Computed values

- diplatinum silicide (P-62m): LDA density of states within about 0.4 eV of the Fermi level 0.209 states/eV per atom